r2SCAN run on GdGe39SbSe32S7 [P1] (remark: the magnetic order is undecided) finished: maximum magnetic moment on an individual atom = 7.00 μ_B, net magnetization = 0.04 T, energy advantage of parallel spin alignment over the best alternative arrangement = 0.0 meV per magnetic atom
r2SCAN run on NiRh₃O₈ [Immm] finished: maximum magnetic moment on an individual atom = 1.02 μ_B, net magnetization = 0.35 T, absolute spin polarisation at the Fermi level = 42 %, energy advantage of parallel spin alignment over the best alternative arrangement = 5 meV per magnetic atom
r2SCAN+rVV10 run on Mo₄TcAs₄ [I4/m] finished: maximum magnetic moment on an individual atom = 0.74 μ_B, net magnetization = 0.00 T, absolute spin polarisation at the Fermi level = 0.00 %, energy advantage of parallel spin alignment over the best alternative arrangement = -35 meV per magnetic atom
r2SCAN run on Fe₉Zn [P4/mmm] finished: maximum magnetic moment on an individual atom = 2.82 μ_B, net magnetization = 2.32 T, absolute spin polarisation at the Fermi level = 57 %, energy advantage of parallel spin alignment over the best alternative arrangement = 22 meV per magnetic atom
r2SCAN run on La₃Y₈Cr₄ThN₂₀ [P422] finished: maximum magnetic moment on an individual atom = 0.18 μ_B, net magnetization = 0.02 T, absolute spin polarisation at the Fermi level = 95 %, energy advantage of parallel spin alignment over the best alternative arrangement = 4 meV per magnetic atom
r2SCAN run on ScCo₂Si [Fm3̄m] finished: maximum magnetic moment on an individual atom = 1.05 μ_B, net magnetization = 0.00 T, absolute spin polarisation at the Fermi level = 0.00 %, energy advantage of parallel spin alignment over the best alternative arrangement = -11 meV per magnetic atom
r2SCAN+rVV10 run on BiNiFeSbS₂ [P2₁] finished: maximum magnetic moment on an individual atom = 2.36 μ_B, net magnetization = 0.00 T, absolute spin polarisation at the Fermi level = 0.00 %, energy advantage of parallel spin alignment over the best alternative arrangement = -28 meV per magnetic atom
r2SCAN+rVV10 run on BaPtBi [F4̄3m] (remark: the magnetic order is undecided) finished: maximum magnetic moment on an individual atom = 0.14 μ_B, net magnetization = 0.06 T, absolute spin polarisation at the Fermi level = 52 %, energy advantage of parallel spin alignment over the best alternative arrangement = 2 meV per magnetic atom
r2SCAN run on FeRu₂OsGeSi₃ [P2₁] (remark: the magnetic order is undecided) finished: maximum magnetic moment on an individual atom = 2.05 μ_B, net magnetization = 0.22 T, absolute spin polarisation at the Fermi level = 26 %, energy advantage of parallel spin alignment over the best alternative arrangement = 2 meV per magnetic atom
r2SCAN+U+rVV10 run on MnHAsO₃ [P3̄1m] (remark: the magnetic order is undecided) finished: maximum magnetic moment on an individual atom = 4.29 μ_B, net magnetization = 0.11 T, energy advantage of parallel spin alignment over the best alternative arrangement = -5 meV per magnetic atom
HSE06 run on PbCoMnF₆ [P312] (remark: the magnetic order is undecided) finished: maximum magnetic moment on an individual atom = 4.28 μ_B, net magnetization = 0.00 T, energy advantage of parallel spin alignment over the best alternative arrangement = 0.0 meV per magnetic atom
r2SCAN+rVV10 run on Ba₃Pu₂O₇ [Cmc2₁] finished: maximum magnetic moment on an individual atom = 3.55 μ_B, net magnetization = 0.00 T, energy advantage of parallel spin alignment over the best alternative arrangement = -3 meV per magnetic atom
r2SCAN+rVV10 run on Ba4SrNiBi2 [Pbam] (remark: the magnetic order is undecided) finished: maximum magnetic moment on an individual atom = 0.14 μ_B, net magnetization = 0.03 T, absolute spin polarisation at the Fermi level = 57 %
r2SCAN+rVV10 run on Ba₂CaBiO₆ [Fm3̄m] finished: maximum magnetic moment on an individual atom = 0.17 μ_B, net magnetization = 0.07 T, absolute spin polarisation at the Fermi level = 100 %, energy advantage of parallel spin alignment over the best alternative arrangement = 9.1 meV per magnetic atom
r2SCAN run on Ag2Ru2O7 [Imma] (remark: the magnetic order is undecided) finished: maximum magnetic moment on an individual atom = 0.97 μ_B, net magnetization = 0.11 T, absolute spin polarisation at the Fermi level = 14 %
r2SCAN+rVV10 run on Nb₂IF₄ [Im3̄m] finished: maximum magnetic moment on an individual atom = 0.06 μ_B
r2SCAN run on FeNi₂Si₃ [P3̄m1] finished: maximum magnetic moment on an individual atom = 1.27 μ_B, net magnetization = 0.00 T, absolute spin polarisation at the Fermi level = 0.00 %, energy advantage of parallel spin alignment over the best alternative arrangement = -69 meV per magnetic atom
r2SCAN run on NiIn4Nb5O20 [P2/c] finished: maximum magnetic moment on an individual atom = 1.96 μ_B, net magnetization = 0.00 T, energy advantage of parallel spin alignment over the best alternative arrangement = -5 meV per magnetic atom
r2SCAN+rVV10 run on RbTiTe₂ [R3̄m] (remark: the magnetic order is undecided) finished: maximum magnetic moment on an individual atom = 0.95 μ_B, net magnetization = 0.09 T, absolute spin polarisation at the Fermi level = 100 %, energy advantage of parallel spin alignment over the best alternative arrangement = 0.0 meV per magnetic atom
r2SCAN run on Fe₁₂CN₂ [C2/c] finished: maximum magnetic moment on an individual atom = 2.68 μ_B, net magnetization = 2.22 T, absolute spin polarisation at the Fermi level = 35 %, energy advantage of parallel spin alignment over the best alternative arrangement = 83 meV per magnetic atom
r2SCAN run on Sc₂Co₃Si [P6₃/mmc] finished: maximum magnetic moment on an individual atom = 1.45 μ_B, net magnetization = 0.00 T, absolute spin polarisation at the Fermi level = 0.00 %, energy advantage of parallel spin alignment over the best alternative arrangement = -6 meV per magnetic atom
r2SCAN run on Co3Ni2Pt [C2] finished: maximum magnetic moment on an individual atom = 2.04 μ_B, net magnetization = 1.26 T, absolute spin polarisation at the Fermi level = 67 %, energy advantage of parallel spin alignment over the best alternative arrangement = 34 meV per magnetic atom
r2SCAN run on alpha-Fe₂O₃ finished: maximum magnetic moment on an individual atom = 3.70 μ_B, net magnetization = 0.00 T, energy advantage of parallel spin alignment over the best alternative arrangement = -398 meV per magnetic atom; vs measured: ordered moment 4.9 μB (α, for Fe, 4.2 K), saturation magnetisation 0.00276 T (hematite (α), weak parasitic ferromagnetism, approximate)
r2SCAN+rVV10 run on CsHfV₁₂Sn₇Sb₇ [P6̄m2] finished: maximum magnetic moment on an individual atom = 1.00 μ_B, net magnetization = 0.00 T, absolute spin polarisation at the Fermi level = 0.00 %, energy advantage of parallel spin alignment over the best alternative arrangement = -14 meV per magnetic atom
r2SCAN+rVV10 run on VSb₂I₂ [R3̄m] finished: maximum magnetic moment on an individual atom = 2.64 μ_B, net magnetization = 0.00 T, energy advantage of parallel spin alignment over the best alternative arrangement = -6 meV per magnetic atom
r2SCAN run on ThNi [Cmcm] (remark: the magnetic order is undecided) finished: maximum magnetic moment on an individual atom = 0.04 μ_B, net magnetization = 0.03 T, absolute spin polarisation at the Fermi level = 17 %
r2SCAN run on Mg₅Cr₇O₁₆ [Cmm2] (remark: the magnetic order is undecided) finished: maximum magnetic moment on an individual atom = 2.40 μ_B, net magnetization = 0.44 T, absolute spin polarisation at the Fermi level = 100 %, energy advantage of parallel spin alignment over the best alternative arrangement = -17.4 meV per magnetic atom
r2SCAN run on HfTaMn₂Co₄Sb₄ [I4̄] finished: maximum magnetic moment on an individual atom = 3.92 μ_B, net magnetization = 0.39 T, absolute spin polarisation at the Fermi level = 100 %, energy advantage of parallel spin alignment over the best alternative arrangement = 51 meV per magnetic atom
r2SCANh run on LiNb₈O₁₆ [P1̄] (remark: the magnetic order is undecided) finished: maximum magnetic moment on an individual atom = 0.18 μ_B, net magnetization = 0.04 T
r2SCAN run on MnAu₃Sn₄ [Cmce] finished: maximum magnetic moment on an individual atom = 3.76 μ_B, net magnetization = 0.00 T, absolute spin polarisation at the Fermi level = 0.00 %, energy advantage of parallel spin alignment over the best alternative arrangement = -19 meV per magnetic atom
r2SCAN run on Mn₂Cu [C2/m] finished: maximum magnetic moment on an individual atom = 3.64 μ_B, net magnetization = 0.00 T, absolute spin polarisation at the Fermi level = 0.00 %, energy advantage of parallel spin alignment over the best alternative arrangement = -219 meV per magnetic atom
r2SCAN run on Ba32Ga12O [P1] finished: maximum magnetic moment on an individual atom = 0.34 μ_B, net magnetization = 0.01 T, absolute spin polarisation at the Fermi level = 73 %